Q: What does LAK on r2SCAN geometries give for an O atom (bonded to 2 Ga and 1 Zn; 3.23 Å from the defect) at an O vacancy holding one H (charge +1; as H on metal; the missing O was bonded to 1 In and 3 Zn; nearest metals Zn at 1.9 Å, Zn at 1.9 Å, Zn at 2.3 Å, In at 2.4 Å and Ga at 3.6 Å) in amorphous InGaZnO4 (cooled at 270 K/ps) (remark: such values missed their lab check; a learned potential made the glass)?
A: The quadrupole coupling C_Q of ¹⁷O is 5.18 MHz.

Task: estimate the LAK on r2SCAN geometries result for an O atom (bonded to 1 In and 2 Ga at 1.88 to 2.18 Å) in In-Ga-Zn oxide (amorphous, 2:2:1 metal atomic ratio) (quenched, defect-free, sample ID 2) (remark: such values missed their lab check; a learned potential made the glass).
Answer: quadrupole coupling C_Q of ¹⁷O -4.15 MHz

Q: What does r²SCAN give for an O atom (bonded to 1 In and 3 Zn at 1.96 to 2.12 Å) in In-Ga-Zn oxide (amorphous, 1:1:2 metal atomic ratio) (quenched, defect-free, sample ID 5) (remark: such values missed their lab check; a learned potential made the glass)?
A: The quadrupole coupling C_Q of ¹⁷O is 4.01 MHz and the field-gradient asymmetry η is 0.20.

Q: What does HSE06 on r2SCAN geometries give for an O atom (bonded to 1 In, 1 Ga and 1 Zn at 1.82 to 2.12 Å) in In-Ga-Zn oxide (amorphous, 1:3:2 metal atomic ratio) (quenched, defect-free, sample ID 3) (remark: such values missed their lab check; a learned potential made the glass)?
A: The quadrupole coupling C_Q of ¹⁷O is 5.85 MHz.

Q: What does LAK on r2SCAN geometries give for an O atom (bonded to 1 In and 2 Zn; to 1 In, 1 Ga and 2 Zn without the defect; 1.59 Å from the defect) at interstitial H (charge -1; as a hydroxyl; nearest metals Zn at 2.4 Å, In at 2.5 Å, Zn at 2.7 Å, Zn at 2.7 Å and In at 2.9 Å) in amorphous In-Ga-Zn oxide (In:Ga:Zn = 2:1:2) (remark: such values missed their lab check; a learned potential made the glass; metals trap two of the electrons, and in HSE06 such forms are almost never as stable as charge +1; includes a lasting rearrangement of the glass; the sign means little, as η is near 1)?
A: The quadrupole coupling C_Q of ¹⁷O is -2.73 MHz.

Q: What does r²SCAN give for an O atom (bonded to 3 In and 1 Zn; to 4 In without the defect; 3.74 Å from the defect) at interstitial H (charge -1; as a hydroxyl; nearest metals In at 2.6 Å, In at 2.7 Å, In at 2.7 Å, Zn at 2.9 Å and Zn at 3.1 Å) in a-InZnO (In:Zn = 1:1) (remark: such values missed their lab check; a learned potential made the glass; metals trap two of the electrons, and in HSE06 such forms are almost never as stable as charge +1; includes a lasting rearrangement of the glass)?
A: The quadrupole coupling C_Q of ¹⁷O is 2.98 MHz and the field-gradient asymmetry η is 0.43.

Task: estimate the LAK on r2SCAN geometries result for an O atom (bonded to 3 In; to 4 In and 1 Ga without the defect; 3.12 Å from the defect) at interstitial H (charge +1; as a hydroxyl; nearest metals Ga at 2.4 Å, In at 2.7 Å, Ga at 3.0 Å, Ga at 3.0 Å and In at 3.1 Å) in a-InGaO (In:Ga = 1:1) (remark: such values missed their lab check; a learned potential made the glass).
Answer: quadrupole coupling C_Q of ¹⁷O 5.18 MHz

Q: What does HSE06 on r2SCAN geometries give for an O atom (bonded to 1 In and 2 Ga; 2.46 Å from the defect) at interstitial H (charge -1; as a hydroxyl; nearest metals Ga at 2.5 Å, Ga at 2.6 Å, Ga at 2.9 Å, Ga at 3.0 Å and Zn at 3.2 Å) in In-Ga-Zn oxide (amorphous, 1:2:1 metal atomic ratio) (remark: such values missed their lab check; a learned potential made the glass; metals trap two of the electrons, and in HSE06 such forms are almost never as stable as charge +1)?
A: The quadrupole coupling C_Q of ¹⁷O is 4.80 MHz.

Q: What does r²SCAN give for an O atom (bonded to 2 Ga and 1 Zn; 2.95 Å from the defect) at interstitial H (charge -1; as H on metal; nearest metals Ga at 1.6 Å, Ga at 2.0 Å, Zn at 2.6 Å, Zn at 3.1 Å and In at 3.3 Å) in amorphous In-Ga-Zn oxide (In:Ga:Zn = 2:1:3) (remark: such values missed their lab check; a learned potential made the glass; usually not the lowest form at this charge)?
A: The quadrupole coupling C_Q of ¹⁷O is 4.28 MHz and the field-gradient asymmetry η is 0.64.

Task: estimate the r2SCAN with semicore states result for an O atom (bonded to 1 In and 3 Ga at 1.94 to 2.20 Å) in In-Ga-Zn oxide (amorphous, 2:3:1 metal atomic ratio) (quenched, defect-free, sample ID 2) (remark: such values missed their lab check; a learned potential made the glass).
Answer: quadrupole coupling C_Q of ¹⁷O 2.16 MHz